First-principles data

According to BLYP, Pb substituting for Cu in Cu2Al3 [P-3m1] (1 in 12) has a density of states within about 0.4 eV of the Fermi level of 0.294 states/eV per atom. According to DFT (PBEsol), Ni substituting for Mn in MnFe3Co3Pt [P4mm] (1 in 4) (remark: not the ground state) has a density of states within about 0.4 eV of the Fermi level of 1.268 states/eV per atom, a spin polarisation near the Fermi level of -11.28 %, a net spin moment of the cell of 59.13 μB and a largest spin moment on one atom of 2.933 μB.